Formula  Symmetry  Functional  Electron band mass [m_e]
ordered Sn0.2Si0.8C  #160  GFN1-xTB (tight binding)  0.60